Calculated properties

low quartz (SiO2), phosphorus incorporated on the silicon sublattice complexed with hafnium incorporated on the silicon sublattice, charge-state-specific ground-state geometry
functional: HSE06
remark: not checked against measurements
minimum eigenvalue of the elastic dipole tensor P(q = +1), electron chemical potential at the VBM (positive for a defect that expands the host): -4.0 eV
middle eigenvalue of the elastic dipole tensor, charge state +1, EF at the valence band maximum (positive for lattice expansion): 2.9 eV
largest principal elastic dipole component, q = +1, Fermi level referenced to and set at the VBM (positive sign for lattice dilation): 8.8 eV

cubic In2O3, missing indium atom complexed with gallium incorporated on the indium sublattice, charge-state-specific ground-state geometry
functional: DD-r²SCAN
remark: not checked against measurements
minimum eigenvalue of the elastic dipole tensor P(q = -3), electron chemical potential at the VBM (positive for a defect that expands the host): -1.6 eV
middle eigenvalue of the elastic dipole tensor, charge state -3, EF at the valence band maximum (positive for lattice expansion): -0.5 eV
largest principal elastic dipole component, q = -3, Fermi level referenced to and set at the VBM (positive sign for lattice dilation): 5.7 eV

wurtzite GaN, interstitial lithium complexed with beryllium incorporated on the gallium sublattice, charge-state-specific ground-state geometry
functional: r2SCAN
remark: not checked against measurements
P_min (q = 0), lowest principal value of the elastic dipole tensor Pij (P > 0 for expansion): -5.3 eV
second-largest principal component of the elastic dipole tensor for charge state 0 (positive if the defect expands the lattice): -3.5 eV
largest principal value of the elastic dipole tensor in charge state 0 (positive for lattice expansion): -1.8 eV

wurtzite ZnO (P63mc), Ag on Zn's site next to Ga on Zn's site, in its lowest form at each charge
functional: DD-r²SCAN
remark: not checked against measurements
P_min (q = 0), lowest principal value of the elastic dipole tensor Pij (P > 0 for expansion): 6.5 eV
second-largest principal component of the elastic dipole tensor for charge state 0 (positive if the defect expands the lattice): 6.5 eV
largest principal value of the elastic dipole tensor in charge state 0 (positive for lattice expansion): 7.5 eV